According to scalar-relativistic MP2, the isolated neutral Ge–Pb diatomic system (lowest electronic state found, relative to the separated-atom limit) (remark: not checked against measurements; lacks spin-orbit coupling, which matters here) has an interaction potential at an internuclear distance of 1.1 Å of 135.4 eV, an interaction potential at an internuclear distance of 1.2 Å of 84.88 eV, an interaction potential at an internuclear distance of 1.3 Å of 53.55 eV, an interaction potential at an internuclear distance of 1.4 Å of 33.73 eV, an interaction potential at an internuclear distance of 1.5 Å of 20.98 eV and an interaction potential at an internuclear distance of 1.6 Å of 12.67 eV. According to scalar-relativistic Hartree-Fock, the isolated neutral In–Tl diatomic system (lowest electronic state found, relative to the separated-atom limit) (remark: not checked against measurements; lacks spin-orbit coupling, which matters here) has an interaction potential at an internuclear distance of 1.2 Å of 148.9 eV, an interaction potential at an internuclear distance of 1.3 Å of 97.19 eV, an interaction potential at an internuclear distance of 1.4 Å of 63.56 eV, an interaction potential at an internuclear distance of 1.5 Å of 41.84 eV, an interaction potential at an internuclear distance of 1.6 Å of 27.70 eV and an interaction potential at an internuclear distance of 1.8 Å of 12.22 eV.